{"formula": "monoclinic Ba2Cu2USe5", "sg": "#12", "xc": "r²SCAN+rVV10", "net magnetic moment [μB per atom]": 0.20}
{"formula": "trigonal Mg2VO3", "sg": "#164", "xc": "r²SCAN+U", "net magnetic moment [μB per atom]": 0.00}